Calculated properties

trigonal Co5Te3O12 (P3, #143)
functional: r²SCAN+U+rVV10
remark: the magnetic order is undecided
largest local moment: 2.63 μB
spontaneous magnetization: 0.14 T
lowest energy among non-FM spin configurations, referenced to FM: -10 meV per magnetic atom

rhombohedral Mg45ScY12 (R3m, #160)
functional: r²SCAN
remark: the magnetic order is undecided
largest local moment: 0.27 μB
spontaneous magnetization: 0.01 T
magnitude of the spin polarization at the Fermi level: 9 %